First-principles data

According to r2SCAN+rVV10, antipolar orthorhombic (Pbca) HfO2 with La on 3.12% of the cation sites and H on 1.56% of the anion sites (stress-free, one quasi-random Hf31LaO63H cell) has an effective coordination number around H of 2.9 and a mean bond distance of H to its bonded neighbours of 2.090 Å.